First-principles data

Calculations on Li<sub>2</sub>CdSnSi<sub>2</sub> [R3m, #160] with DFT-LDA (remark: doubtful: it includes the strain energy of another functional's geometry) yield a formation enthalpy of -0.12 eV per atom.

With rSCAN, we obtain for Pt<sub>7</sub>Si<sub>4</sub> [P-6m2, #187] a formation enthalpy of -0.41 eV per atom.

With revTPSS, we obtain for RuNi3CuAl5 [P4mm] (remark: doubtful: it includes the strain energy of another functional's geometry) a formation enthalpy of -0.59 eV per atom.

Calculations on Ni<sub>5</sub>CuBi<sub>2</sub> [Amm2, #38] with MACE-MPA-0 (machine-learned potential) yield a formation enthalpy of 0.12 eV per atom.

Calculations on SrBi<sub>2</sub>TiO<sub>6</sub> [R32, #155] with DFT-LDA (remark: doubtful: it includes the strain energy of another functional's geometry) yield a formation enthalpy of -2.18 eV per atom.

With GGA-PBEsol, we obtain for SrZnAsF [P4/nmm, #129] a formation enthalpy of -1.91 eV per atom.

With SevenNet-l3i5 (machine-learned potential), we obtain for Sr<sub>3</sub>Zr<sub>2</sub>HfO<sub>9</sub> [P4/mmm, #123] a formation enthalpy of -3.25 eV per atom.

Calculations on Si<sub>3</sub>As<sub>4</sub> [Fd-3m, #227] with r²SCAN yield a formation enthalpy of 0.14 eV per atom.

Calculations on tetragonal calcium titanium oxide perovskite with TPSS (remark: doubtful: it includes the strain energy of another functional's geometry) yield a formation enthalpy of -3.21 eV per atom. Experiment gives CaTiO3 (perovskite, Pnma) a formation enthalpy of -1660.8 kJ/mol, or -3.4426 eV/atom (298 K).

With GGA-PBE, we obtain for TiPtNi [Imm2, #44] a formation enthalpy of -0.68 eV per atom.

Calculations on Sc<sub>2</sub>InBN<sub>4</sub> [P2/m, #10] with DFT-LDA yield a formation enthalpy of -1.29 eV per atom.

Calculations on PtGe3Se3Te [P4/mmm] with GGA-PBEsol yield a formation enthalpy of -0.15 eV per atom.

Calculations on MoCr<sub>3</sub>Si<sub>4</sub> [R3, #146] with GGA-PBE (remark: doubtful: it includes the strain energy of another functional's geometry) yield a formation enthalpy of -0.27 eV per atom.

Calculations on Co2Ni2Cu4Al7 [P3m1] with DFT-LDA (remark: doubtful: it includes the strain energy of another functional's geometry) yield a formation enthalpy of -0.12 eV per atom.

With WC, we obtain for PtNi<sub>3</sub>Si<sub>4</sub> [R3, #146] (remark: doubtful: it includes the strain energy of another functional's geometry) a formation enthalpy of -0.42 eV per atom.

Calculations on ordered PbSnS<sub>1.5</sub>Se<sub>0.5</sub> [R3m, #160] with PET-MAD-S 1.6 (machine-learned potential) yield a formation enthalpy of -0.56 eV per atom.

With PW91, we obtain for ScYO<sub>3</sub> [R-3c, #167] (remark: doubtful: it includes the strain energy of another functional's geometry) a formation enthalpy of -3.46 eV per atom.

Calculations on wurtzite beryllium selenide [P6<sub>3</sub>mc, #186] with DFT-LDA yield a formation enthalpy of -0.76 eV per atom.

Calculations on GaIn2N3 [Cmcm] with PET-MAD-S 1.6 (machine-learned potential) yield a formation enthalpy of -0.12 eV per atom.

With rev-vdW-DF2, we obtain for ordered Sn<sub>0.25</sub>Ge<sub>0.75</sub>S [Pm, #6] a formation enthalpy of -0.44 eV per atom.

Calculations on TiWO<sub>5</sub> [Amm2, #38] with DFT-LDA yield a formation enthalpy of -2.85 eV per atom.

Calculations on In3Al3N2Sb4 [P3m1] with GGA-PBEsol yield a formation enthalpy of 0.15 eV per atom.

With BLYP, we obtain for TiMo<sub>2</sub>N<sub>3</sub> [P-6m2, #187] (remark: doubtful: it includes the strain energy of another functional's geometry) a formation enthalpy of -0.90 eV per atom.

Calculations on Ca4Al2TaNbO12 [I4/mmm] with MACE-MPA-0 (machine-learned potential) yield a formation enthalpy of -3.09 eV per atom.